Simulation summary

compound, symmetry, theory, remark, E_form [eV per atom]
CdIn4MnRh6, #65, PET-OMat-S (machine-learned potential), -, -0.34
Ge2Nb2Si4Ta, #1, r2SCAN+SOC, -, -0.42
In2Ir2PdTi3Zn, #38, MS2, doubtful: it includes the strain energy of another functional's geometry, -0.57
ordered CaTlSBr0.75Cl0.25, #160, rev-vdW-DF2, -, -1.66